Computed values

When a magnesium substitutional on aluminum adjacent to a zirconium substitutional on aluminum in 2H-AlN (charge +1, spin 1/2, about Cs symmetry, nucleus: N with 4 Al at 1.89 Å, 2.9 Å from the atom with the most spin) is calculated with hybrid DFT (HSE06), the a$_{iso}$(¹⁴N) is 2.37 MHz, the ¹⁴N anisotropic hyperfine constant b (A∥ = a + 2b) is 3.27 MHz, the ¹⁴N nuclear quadrupole coupling constant is 0.39 MHz, the EFG asymmetry (V$_{xx}$ − V$_{yy}$)/V$_{zz}$ is 0.25, the integrated spin magnetization in the atom's Voronoi volume is 0.058 electrons and the net s-electron spin within the atom's projector augmented-wave sphere is 0.002 electrons.